MgCp2 adsorbed on Mo(110), with half a layer of O in threefold hollows (2×1), coverage 0.89 per nm², intact by vdW-DF2 (remark: not checked against measurements; partly dissociated, with a bond stretched by over 18%) → binding energy to the surface (negative if bound) -1.32 eV
Al(110) surface carrying 8.9 adsorbed oxygen atoms per nm², with no termination before adsorption, periodic surface cell, 0.90 nm² in area by r2SCAN+rVV10 (remark: a rebuilt layer, which a real surface needn't reach) → back-bond scission count per cell 23
the aqueous reaction Si(OH)3(NHCH3) + HF → CH3(NH2) + SiF(OH)3, undissociated molecules at 1 mol/L in pure water, no explicit solvent by ωB97M-V/SMD//B3LYP-D4 (remark: checked against only a few measurements; the continuum hydrates HF too weakly) → free-energy change ΔG from reactants to products at 25 °C -85.4 kJ mol⁻¹, electronic energy of reaction -81.5 kJ mol⁻¹
Si, Fe interstitial (Feᵢ), most stable geometry for each charge state by r2SCAN meta-GGA → P_min (q = +1, EF at VBM), lowest principal value of the elastic dipole tensor Pij (P > 0 for expansion) 2.1 eV, intermediate principal component of the defect elastic dipole in charge state +1, Fermi energy at the valence-band maximum, positive for a defect that expands the host 2.1 eV, highest elastic dipole principal value for the defect with charge +1, Fermi level at the top of the valence band (expansion positive) 2.7 eV
monoclinic P21/c ZrO₂ with 3.12% cation-site Cd doping and 1.56% of O sites vacant for charge compensation, stress-free, Zr₃₁CdO₆₃ SQS supercell, one configuration by r2SCAN meta-GGA (remark: not checked against measurements) → shortest cell edge in the pseudocubic setting 5.161 angstrom, intermediate edge length of the pseudocubic cell 5.227 angstrom, max(apc, bpc, cpc) 5.338 angstrom
lone Ni adatom on a suspended 1H-MoS₂ sheet, one layer thick, with a 21.8° tilt boundary of pentagons and heptagons with S-S bonds by r2SCAN+rVV10 (remark: not checked against measurements; a trap on the path costs more to leave; leaving the opening costs more) → penetration barrier through the sheet from the landing site 0.48 eV
non-crystalline In–Ga–Zn oxide with [In]:[Ga]:[Zn] = 5:1:6, O atom (bonded to 2 In and 2 Zn; 3.46 Å from the defect) at interstitial H (charge +1; as a hydroxyl; nearest metals Zn at 2.6 Å, Ga at 2.7 Å, Zn at 2.8 Å, Zn at 2.8 Å and In at 2.9 Å) by r2SCAN meta-GGA (remark: not checked against measurements; a learned potential made the glass; without the cell's charged background, about 0.2 eV higher per unit of positive charge; with the core hole its sign may differ) → O 1s XPS binding energy shift (initial-state approximation) referenced to the mean of all O sites in the defect-free film 0.49 eV, initial-state chemical shift of the O 1s XPS binding energy from the same atom's defect-free value -0.05 eV
an isolated pair of neutral Mn and Te atoms, lowest electronic state found, spin-unrestricted by scalar-relativistic r2SCAN → expectation value of S² at a separation of 1.3 Å 8.76, expectation value of S² at a separation of 1.4 Å 8.77, expectation value of S² at a separation of 1.5 Å 8.80, expectation value of S² at a separation of 1.6 Å 8.80, expectation value of S² at a separation of 1.8 Å 8.82, expectation value of S² at a separation of 2 Å 8.84
OH-covered Cu₂O(100) (5.6 bridging OH per nm²), a model for native Cu oxide, reaction Ru(tmm)(CO)3 → Ru(tmm)(CO)2* + CO (Ru(tmm)(CO)3 = tricarbonyl(trimethylenemethane)ruthenium) at a full inhibitor layer of acetic acid (bound by AcOH + OH* → C2H3O2* + H2O; 5.6 per nm²), supercell area 1.43 nm², p_gas = 10 Pa by transition-state theory on HSE06-D3(BJ)//r2SCAN+rVV10 (remark: not checked against measurements; a surface atom is drawn up, over an unknown barrier; from a constrained structure, not a true saddle; its electronic state is in doubt; with estimated vibrations) → log10 of the surface reaction rate constant relative to the adsorbed state, k in s⁻¹, T = 250 °C -43.6
α-quartz GeO₂, N replacing O (N_O), charge +1, spin 1, about C1 symmetry, nucleus: O with 2 Ge at 1.75 Å, 3.05 Å from the atom with the most spin by r2SCAN on HSE06 geometries (remark: a lower, rearranged state exists; in a test radical the isotropic part was over 25% off the all-electron value) → isotropic ¹⁷O HFCC -4.86 MHz, electron–nuclear dipolar coupling constant T for ¹⁷O (A∥ = A_iso + 2T) -1.57 MHz
cyclo[CH₂CH₂CH₂CH₂CH₂CH₂CHCH] surface species on platinum (111) by optB88-vdW//rev-vdW-DF2 (remark: the same calculation in rev-vdW-DF2 missed its lab check) → ΔE_ads (negative for stable adsorption) -1.83 eV, energy of formation from CH₄(g) and H₂(g) 4.99 eV
H₃PO₄-mediated Ga–As bond scission in the GaAs model cluster Ga(OH)₂(H₂O)-AsH₂ in water, no further explicit waters, etchant at 1 mol/L, a path on which the metal first binds the new group by r2SCAN-D4/SMD//B3LYP-D4 (remark: this method missed its lab check; the metal has fewer neighbors than in many solids, so may react far more easily than its film; the metal may hold too few waters; ωB97M-V's barriers on metals are below measured ones) → ΔG‡(25 °C, largest rise from reactants or any earlier minimum) 60.9 kJ mol⁻¹, log10 of the per-bond transition state theory rate in s⁻¹ at 25 °C in 1 M etchant 2.1
RhSi in #62, isolated [010] wire in vacuum, 0.47 nm in diameter,, Rh₂Si₂ per period, 4 atoms in total by PBEsol on rescaled r2SCAN geometries (remark: not checked against measurements) → excess energy with respect to bulk at 0 K 1.624 eV per atom, excess energy per unit nominal surface area at 0 K 2.28 J/m2
non-crystalline In–Ga–Zn oxide with [In]:[Ga]:[Zn] = 2:1:1, O atom (bonded to 1 In, 1 Ga and 1 Zn at 1.89 to 2.12 Å), pristine structure from quench run 3 by LAK on r2SCAN geometries (remark: such values missed their lab check; a learned potential made the glass) → NQCC C_Q for ¹⁷O 6.22 MHz
OH⁻-induced rupture of the Si–H bond of SiH₃-H in aqueous media, microsolvated by 3 extra waters, 1 mol/L etchant, associative route, not the most favorable path found by DLPNO-CCSD(T)/CBS//B3LYP-D4 plus ωB97M-V/SMD solvation (remark: this method missed its lab check) → ΔG‡(25 °C, largest rise from reactants or any earlier minimum) 86.1 kJ mol⁻¹
Ba₂Cu₃P₄ in #72, at the r2SCAN equilibrium geometry, lattice constants ordered c < a < b by HSE06 + Boltzmann transport with a constant relaxation time (remark: the same calculation in r2SCAN missed its lab check on Hall coefficients for a constant mean free path) → initial slope dρ_H/dB of the ordinary Hall resistivity for B ∥ a at 295 K (negative if electron-like) 8.04 ×10⁻¹⁰ m³/C, weak-field ordinary Hall coefficient at 295 K with the magnetic field along the b axis 10.8 ×10⁻¹⁰ m³/C, low-field ordinary Hall coefficient RH at 295 K for B ∥ c 10.9 ×10⁻¹⁰ m³/C, direction-averaged initial slope dρ_H/dB of the ordinary Hall resistivity at 295 K (negative if electron-like) 9.94 ×10⁻¹⁰ m³/C
RuAl(110) (clean surface), surface Ru atom (bonded to H, 6 Al and 4 Ru, and to C of the adsorbate; 0.1 Å above the adsorbate-free surface's top heavy atom; one of 2 alike) beside intact adsorbed NiCp2, adsorption density 1.00 nm⁻² by RPBE ΔSCF on r2SCAN+rVV10 geometries (remark: its lab check passed, but had no case like this; partly dissociated, with a bond stretched by over 18%; its calibration, in a metal, may not carry over) → Ru 3d5/2 binding energy (referenced to the Fermi level, calibrated to one measured line) 278.80 eV
TiN(111) with a complete O monolayer at the would-be N positions and 1/3 ML of H bound to O, surface Ti atom (bonded to 3 O, and to 2 F and Cl of the adsorbate; 1.2 Å above the adsorbate-free surface's top heavy atom) beside reacted ClF3 (split into Cl (on Ti), 2 × F (on Ti) and HF (with H from the slab, with no bond to the surface)), adsorption density 1.08 nm⁻² by r2SCAN ΔSCF on r2SCAN+rVV10 geometries (remark: its lab check passed, but had no case like this; an idealized termination; other products may be lower) → Ti 2p3/2 CLS relative to the substrate component 2.03 eV, Ti 2p3/2 CLS in the initial-state approximation, relative to the substrate peak 1.77 eV, Ti 2p3/2 core-level shift from the substrate line (final-state part only) 0.26 eV
formation of CCCC* and adsorbed atomic carbon from CCCCC* on Ru/Si-terminated RuSi(110) (structure type CsCl) by harmonic transition-state theory on r2SCAN+rVV10//rev-vdW-DF2 (remark: the same calculation in rev-vdW-DF2 missed its lab check on barriers; the surface itself rearranges) → log10 of the backward rate constant in site⁻¹ s⁻¹ at 300 °C and unit coverages 0.9
amorphous Al₂O₃ with 7.2 OH groups/nm², surface O atom (bonded to Mo of the adsorbate; 2.0 Å above the adsorbate-free surface's top heavy atom) beside reacted MoF6 (split into F5MoO (with O from the slab, with no bond to the surface) and F (on Al)), adsorption density 0.90 nm⁻² by r2SCAN on r2SCAN+rVV10 geometries (remark: one small patch, and a learned potential made the glass; the surface is metastable, as it has a lower form; includes a rearrangement of the slab; other products may be lower; less sure, as electrons probably drifted into a level that the hole pulls down) → Bader charge of O with the core hole (hole charge included) -0.43 e
gas-phase reaction AuMe3(C2H4) → AuMe3 + C2H4 by a collision-limit estimate on PBE0-D3(BJ) (remark: not checked against measurements) → upper-bound log10 k(p→∞) at 200 °C, with k in s⁻¹ 10.4, upper-bound log10 k(p→∞) at 300 °C, with k in s⁻¹ 11.9, upper-bound log10 k(p→∞) at 400 °C, with k in s⁻¹ 12.9
the gas-phase dissociation ReO2Cl2 → ReO2Cl + Cl by CCSD(T)//ωB97X-D3(BJ) (remark: not checked against measurements; some of this molecule's thresholds have a large triples correction) → bond dissociation energy (BDE) at 0 K 3.08 eV
one Fe atom on free-standing monolayer InSe with one Se vacancy in the upper face, where it lands from below by r2SCAN+rVV10 → q_Bader(Fe) 0.64 e, Hirshfeld-partitioned spin magnetization on Fe 2.98 Bohr magnetons, total spin moment M_tot 4 Bohr magnetons, d_min(Fe–Se) 2.33 angstrom, d_min(Fe–In) 2.60 angstrom
polar orthorhombic (Pca21) HfO2 with Y on 6.25% of the cation sites and compensating vacancies on 1.56% of the O sites, with the dopants filling adjacent cation planes in turn, normal to the polar phase's c axis, stress-free, Hf30Y2O63 cell by HSE06 hybrid DFT (remark: not checked against measurements) → VRH bulk modulus 214 GPa, shear modulus (Voigt–Reuss–Hill average) 110 GPa
gas-phase reaction ZnCl(OEt) → ZnHCl + MeCHO by PBE0-D3(BJ) (remark: not checked against measurements) → ΔrH(298 K) 84.9 kJ mol⁻¹, entropy change of the reaction at 298 K and 1 bar 144 J/(mol K)
gas-phase ion-pair formation e⁻ + Cu(allyl) → Cu⁻ + allyl⁺ + e⁻ by PBE0-D3(BJ)//ωB97X-D3(BJ) (remark: not checked against measurements) → thermochemical threshold at 0 K 8.76 eV
Ti₂N in #136, O interstitial migration, ∥ [001] (fastest axis), P_H₂O = P_H₂ = 1 bar, dilute behavior assumed, formation of compound phases excluded by r2SCAN+rVV10 + harmonic transition-state theory on rescaled r2SCAN geometries and vibrations (remark: not checked against measurements; one saddle of the network is mostly a move of host atoms, with an assumed prefactor; beyond the dilute limit, so only a formal value) → log₁₀[Φ/(atoms m⁻¹ s⁻¹)] at 100 °C 42.0, log₁₀[Φ/(atoms m⁻¹ s⁻¹)] at 400 °C 32.2, log₁₀[Φ/(atoms m⁻¹ s⁻¹)] at 800 °C 27.8
interstitial O in a stack of monoclinic HfO2(010) between TiN(001) electrodes, 2.3 Å inside the electrode from interface 1, 9.4×10¹³ per cm² by DFT (PBEsol) (remark: one site in one model; the defect moves or rebonds away from this site) → net Bader charge of the O atom -1.34 e
amorphous SiO₂ with 4.1 OH/nm², band of the O-H stretch of weakly hydrogen-bonded OH bonded to Si (one mode per cell), computational cell 1.5 nm² in area by DFT (PBEsol) (remark: one small patch, and a learned potential made the glass) → average interatomic distance in the bonds that stretch 0.978 angstrom
one Ir atom on free-standing monolayer 1H-MoS2 with a 21.8° tilt boundary of pentagons and heptagons, with S-S bonds, at its deepest site by r2SCAN+rVV10 → absolute out-of-plane displacement from the sheet mid-plane 0.00 angstrom, q_Bader(Ir) 0.01 e, Hirshfeld-partitioned spin magnetization on Ir 0.00 Bohr magnetons, total spin moment M_tot 1 Bohr magnetons, d_min(Ir–S) 2.28 angstrom, d_min(Ir–Mo) 2.69 angstrom
non-crystalline In–Ga–Zn oxide with [In]:[Ga]:[Zn] = 2:3:1, O atom (bonded to 3 Ga; 3.58 Å from the defect) at interstitial H (charge -1; as a hydroxyl; nearest metals Zn at 2.5 Å, Ga at 2.5 Å, Ga at 2.6 Å, Ga at 2.8 Å and Ga at 3.2 Å) by r2SCAN meta-GGA (remark: not checked against measurements; a learned potential made the glass; metals trap two of the electrons, and in HSE06 such forms are almost never as stable as charge +1; without the cell's charged background, about 0.2 eV higher per unit of positive charge; with the core hole its sign may differ) → O 1s XPS binding energy shift (initial-state approximation) referenced to the mean of all O sites in the defect-free film 0.69 eV, initial-state chemical shift of the O 1s XPS binding energy from the same atom's defect-free value -0.12 eV
non-crystalline In–Ga–Zn oxide with [In]:[Ga]:[Zn] = 1:1:4, O atom (bonded to 1 Ga and 2 Zn; 3.62 Å from the defect) at interstitial H (charge +1; as a hydroxyl; nearest metals Ga at 2.5 Å, Zn at 2.5 Å, Zn at 2.5 Å, Zn at 2.6 Å and Zn at 2.9 Å) by LAK on r2SCAN geometries (remark: such values missed their lab check; a learned potential made the glass) → NQCC C_Q for ¹⁷O 5.14 MHz